Computed values

| Compound | Space group | Case | Theory | Remark | Result |
|---|---|---|---|---|---|
| bismuth orthovanadate | Pbcn | fluorine-on-oxygen substitution, 8d site (0.15, 0.31, 0.04) | r²SCAN with HSE06 band edges | - | (+/0) CTL above the VBM 2.54 eV; (+/0) CTL below the CBM 1.19 eV |
| lithium metahafnate | C2/c | hafnium self-interstitial | r²SCAN with HSE06 band edges | further charges may be stable | (4+/2+) CTL above the VBM 4.74 eV; (4+/2+) CTL below the CBM 1.28 eV; (2+/0) CTL above the VBM 5.26 eV; (2+/0) CTL below the CBM 0.76 eV; (0/-) CTL above the VBM 5.66 eV; (0/-) CTL below the CBM 0.36 eV |
| KHfS2F | P21/m | sulfur on the fluorine site | HSE | - | (3+/+) CTL above the VBM 0.25 eV; (3+/+) CTL below the CBM 2.50 eV; (+/-) CTL above the VBM 1.77 eV; (+/-) CTL below the CBM 0.97 eV |
| indium monophosphide | - | nitrogen-on-phosphorus substitution neighboring hydrogen in an interstitial position | HSE | at or just beyond a band edge in HSE06 | (0/-) CTL above the VBM 1.44 eV; (0/-) CTL below the CBM -0.08 eV |